ordered GaP0.4As0.6 in R3m, -4.5% biaxial strain in the (0001) plane by GFN1-xTB (tight binding) → energy relative to the unstrained structure 43.84 meV/atom, direction-averaged in-plane stress σ_ip (positive for tension) -7.241 GPa
GeSb2SeTe3, sheet, +1.2% uniaxial strain in its plane, at right angles to a shortest lattice vector by PBE → energy relative to the unstrained structure 0.736 meV/atom, uniaxial membrane stress (negative in compression) 0.912 N/m